Calculated properties

Compound & System & Theory & Remark & Free energy change of the reaction at 25 °C with every gaseous species at 1 bar [eV] & Free energy change of the reaction at 400 °C with every gaseous species at 1 bar [eV] & Free energy change of the reaction at 900 °C with every gaseous species at 1 bar [eV] \\
\hline
organosilicate glass (SiCOH) with one methyl group to three Si (modelled as Si30C10O55H30) & reaction Si-O + CH3OH → Si-OCH3 + H-O of one molecule with one Si-O bond, at one 1.6 Å bond picked as typical, with the attacked Si bonded to 4 O, and the leaving O to 2 Si at an angle of 147° to the bond & r2SCAN+rVV10 & this method missed its lab check on reaction energies; the glass is a bond-switching model & 0.79 & 1.47 & 2.32 \\
amorphous As2Se3 network & reaction As-As + H2 → As-H + H-As of one molecule with one As-As bond, at one 2.54 Å bond picked for a low transition state, with the attacked As bonded to 2 Se and 1 As, and the leaving As to 2 Se and 1 As at angles of 84° and 99° to the bond & r2SCAN+rVV10 & this method missed its lab check on reaction energies; a learned potential made the glass & 1.19 & 1.66 & 2.28 \\